Computed values

We ran r2SCAN meta-GGA on Pt₃Sb in I4/mmm (r2SCAN-optimized geometry) and found that its product of bulk resistivity and electron mean free path for current along a, with constant mean free path is 39.9 ×10⁻¹⁶ Ω m², its resistivity–mean free path product for transport along c, constant-λ approximation is 171 ×10⁻¹⁶ Ω m² and its resistivity-mean free path product ρλ in the constant-λ approximation (from the orientationally averaged conductivity) is 53.6 ×10⁻¹⁶ Ω m².